DFT results

- AlCdAsS (space group R3m): r²SCAN c$_{13}$ 41.49 GPa, c$_{33}$ 132.3 GPa, c$_{44}$ 24.85 GPa, ν (Hill average) 0.309, polycrystalline longitudinal sound velocity 5.021 km/s, polycrystalline transverse sound velocity 2.641 km/s
- SnTi$_{2}$LaC (space group P4/mmm): GGA-PBEsol c$_{13}$ 33.27 GPa, c$_{33}$ 199.8 GPa, c$_{44}$ 23.73 GPa, highest spin moment of any atom 0.274 μ_B, ν (Hill average) 0.300, polycrystalline longitudinal sound velocity 5.213 km/s
- NiLiPd$_{6}$Pt$_{4}$ (space group I4/mmm): GGA-PBEsol c$_{13}$ 177.7 GPa, c$_{33}$ 230.7 GPa, c$_{44}$ 96.04 GPa, highest spin moment of any atom 0.738 μ_B, ν (Hill average) 0.351, polycrystalline longitudinal sound velocity 4.492 km/s
- CoSrO$_{6}$Cl (space group P312): GGA-PBEsol c$_{13}$ 55.85 GPa, c$_{33}$ 163.2 GPa, c$_{44}$ 46.74 GPa, ν (Hill average) 0.285, polycrystalline longitudinal sound velocity 6.703 km/s, polycrystalline transverse sound velocity 3.678 km/s
- InZnAgHf (space group P4mm): HSE c$_{13}$ 75.96 GPa, c$_{33}$ 122.5 GPa, c$_{44}$ 57.39 GPa, ν (Hill average) 0.301, polycrystalline longitudinal sound velocity 3.861 km/s, polycrystalline transverse sound velocity 2.059 km/s
- Al$_{2}$CTe (space group I$\bar{4}$2d): GGA-PBEsol c$_{13}$ 77.71 GPa, c$_{33}$ 122.0 GPa, c$_{44}$ 79.52 GPa, ν (Hill average) 0.265, polycrystalline longitudinal sound velocity 6.143 km/s, polycrystalline transverse sound velocity 3.471 km/s
- ordered AlAs$_{0.2}$Sb$_{0.8}$ (space group I$\bar{4}$m2): GGA-PBEsol c$_{13}$ 42.80 GPa, c$_{33}$ 83.25 GPa, c$_{44}$ 38.51 GPa, ν (Hill average) 0.273, empirically predicted hardness H$_{V}$ 4.572 GPa, polycrystalline longitudinal sound velocity 4.845 km/s
- B5N2P2As (space group I-4m2): BEEF-vdW c$_{13}$ 92.23 GPa, c$_{33}$ 419.4 GPa, c$_{44}$ 178.9 GPa, ν (Hill average) 0.153, empirically predicted hardness H$_{V}$ 26.00 GPa, polycrystalline longitudinal sound velocity 10.63 km/s
- PdTi$_{2}$Zr (space group P4/mmm): GGA-PBEsol c$_{13}$ 104.2 GPa, c$_{33}$ 157.5 GPa, c$_{44}$ 80.20 GPa, polarization-averaged intraband plasma energy 3.941 eV, Drude ħω_p (ab-plane component) 4.356 eV, unscreened plasma frequency along c 2.941 eV
- Pt$_{2}$TiSe$_{4}$Te$_{2}$ (space group P$\bar{3}$m1): rVV10 c$_{13}$ 29.35 GPa, c$_{33}$ 47.25 GPa, c$_{44}$ 19.55 GPa, highest spin moment of any atom 0.306 μ_B, ν (Hill average) 0.278
- GaZrSc$_{2}$ (space group P4/mmm): HSEsol c$_{13}$ 69.67 GPa, c$_{33}$ 113.2 GPa, c$_{44}$ 89.68 GPa, ν (Hill average) 0.230, polycrystalline longitudinal sound velocity 5.647 km/s, polycrystalline transverse sound velocity 3.343 km/s
- Cu$_{2}$BaSiS$_{4}$ (space group I$\bar{4}$2m): DFT-LDA c$_{13}$ 58.63 GPa, c$_{33}$ 73.01 GPa, c$_{44}$ 15.78 GPa, ν (Hill average) 0.373, polycrystalline longitudinal sound velocity 4.785 km/s, polycrystalline transverse sound velocity 2.155 km/s
- IrTiGe (space group P$\bar{6}$m2): GGA-PBEsol c$_{13}$ 80.89 GPa, c$_{33}$ 363.9 GPa, c$_{44}$ 63.05 GPa, polarization-averaged intraband plasma energy 5.142 eV, Drude ħω_p (ab-plane component) 4.477 eV, unscreened plasma frequency along c 6.264 eV
- B$_{2}$NP (space group I$\bar{4}$2d): GGA-PBEsol c$_{13}$ 126.2 GPa, c$_{33}$ 462.4 GPa, c$_{44}$ 258.7 GPa, ν (Hill average) 0.146, empirically predicted hardness H$_{V}$ 34.00 GPa, polycrystalline longitudinal sound velocity 12.93 km/s
- Zn$_{2}$TiSb (space group I$\bar{4}$m2): GGA-PBEsol c$_{13}$ 55.47 GPa, c$_{33}$ 197.7 GPa, c$_{44}$ 63.15 GPa, polarization-averaged intraband plasma energy 3.767 eV, Drude ħω_p (ab-plane component) 4.022 eV, unscreened plasma frequency along c 3.196 eV
- YMgTlCl$_{6}$ (space group P312): GGA-PBEsol c$_{13}$ 13.64 GPa, c$_{33}$ 16.89 GPa, c$_{44}$ 8.18 GPa, ν (Hill average) 0.324, polycrystalline longitudinal sound velocity 2.950 km/s, polycrystalline transverse sound velocity 1.506 km/s
- AlMoTi$_{2}$ (space group P4/mmm): r²SCAN c$_{13}$ 96.92 GPa, c$_{33}$ 217.4 GPa, c$_{44}$ 54.78 GPa, ν (Hill average) 0.311, polycrystalline longitudinal sound velocity 6.354 km/s, polycrystalline transverse sound velocity 3.329 km/s
- ZnBaSbH (space group P3m1): GGA-PBEsol c$_{13}$ 25.47 GPa, c$_{33}$ 58.50 GPa, c$_{44}$ 36.58 GPa, ν (Hill average) 0.210, polycrystalline longitudinal sound velocity 3.900 km/s, polycrystalline transverse sound velocity 2.363 km/s
- MgCuP (space group P4/nmm): r²SCAN c$_{13}$ 80.16 GPa, c$_{33}$ 175.0 GPa, c$_{44}$ 66.28 GPa, ν (Hill average) 0.295, polycrystalline longitudinal sound velocity 6.224 km/s, polycrystalline transverse sound velocity 3.359 km/s
- AcLi$_{2}$NaP$_{2}$ (space group P$\bar{3}$m1): GGA-PBEsol c$_{13}$ 25.92 GPa, c$_{33}$ 94.90 GPa, c$_{44}$ 46.51 GPa, ν (Hill average) 0.184, polycrystalline longitudinal sound velocity 4.886 km/s, polycrystalline transverse sound velocity 3.041 km/s
- SnHf$_{2}$S$_{5}$Se (space group P3m1): rVV10 c$_{13}$ 12.43 GPa, c$_{33}$ 39.26 GPa, c$_{44}$ 9.70 GPa, ν (Hill average) 0.246
- MnSi$_{2}$ (space group P6$_{4}$22): optPBE-vdW c$_{13}$ 125.0 GPa, c$_{33}$ 300.6 GPa, c$_{44}$ 74.89 GPa, highest spin moment of any atom 1.082 μ_B, ν (Hill average) 0.274, polycrystalline longitudinal sound velocity 7.689 km/s
- CdIn2GeO6 (space group R-3): GGA-PBEsol c$_{13}$ 70.65 GPa, c$_{33}$ 208.8 GPa, c$_{44}$ 48.65 GPa, ν (Hill average) 0.307, polycrystalline longitudinal sound velocity 5.718 km/s, polycrystalline transverse sound velocity 3.020 km/s
- AlZrC$_{2}$ (space group P4/mmm): r²SCAN c$_{13}$ 121.6 GPa, c$_{33}$ 316.4 GPa, c$_{44}$ 98.26 GPa, ν (Hill average) 0.267, polycrystalline longitudinal sound velocity 8.231 km/s, polycrystalline transverse sound velocity 4.638 km/s
- WNiTe (space group P3m1): r²SCAN+rVV10 c$_{13}$ 96.00 GPa, c$_{33}$ 244.8 GPa, c$_{44}$ 29.34 GPa, ν (Hill average) 0.343, polycrystalline longitudinal sound velocity 3.864 km/s, polycrystalline transverse sound velocity 1.887 km/s
- ScKS$_{2}$ (space group P$\bar{3}$m1): BEEF-vdW c$_{13}$ 19.32 GPa, c$_{33}$ 100.8 GPa, c$_{44}$ 23.13 GPa, ν (Hill average) 0.245, polycrystalline longitudinal sound velocity 5.760 km/s, polycrystalline transverse sound velocity 3.348 km/s
- CdAlLa$_{2}$ (space group P4/mmm): GGA-PBEsol c$_{13}$ 47.05 GPa, c$_{33}$ 68.28 GPa, c$_{44}$ 35.05 GPa, ν (Hill average) 0.308, polycrystalline longitudinal sound velocity 3.555 km/s, polycrystalline transverse sound velocity 1.874 km/s
- AlRhSr$_{2}$ (space group R3m): GGA-PBEsol c$_{13}$ 11.58 GPa, c$_{33}$ 29.90 GPa, c$_{44}$ 5.04 GPa, polarization-averaged intraband plasma energy 3.604 eV, Drude ħω_p (ab-plane component) 3.741 eV, directionally averaged resistivity–mean free path product 18.92 10⁻¹⁶ Ω m²
- InRh$_{2}$Mg (space group P4/mmm): HSE c$_{13}$ 111.1 GPa, c$_{33}$ 249.0 GPa, c$_{44}$ 94.94 GPa, ν (Hill average) 0.274, polycrystalline longitudinal sound velocity 5.343 km/s, polycrystalline transverse sound velocity 2.979 km/s
- BaLi$_{4}$As$_{2}$ (space group R$\bar{3}$m): GGA-PBEsol c$_{13}$ 12.06 GPa, c$_{33}$ 85.97 GPa, c$_{44}$ 23.61 GPa, ν (Hill average) 0.186, polycrystalline longitudinal sound velocity 4.568 km/s, polycrystalline transverse sound velocity 2.837 km/s
- Ni$_{5}$PdPtFe (space group P4/mmm): GGA-PBEsol c$_{13}$ 189.2 GPa, c$_{33}$ 281.4 GPa, c$_{44}$ 133.5 GPa, highest spin moment of any atom 2.875 μ_B, ν (Hill average) 0.312, polycrystalline longitudinal sound velocity 5.570 km/s
- GaAgPdCa (space group R3m): GGA-PBEsol c$_{13}$ 31.95 GPa, c$_{33}$ 52.58 GPa, c$_{44}$ 21.20 GPa, polarization-averaged intraband plasma energy 6.424 eV, Drude ħω_p (ab-plane component) 7.212 eV, unscreened plasma frequency along c 4.446 eV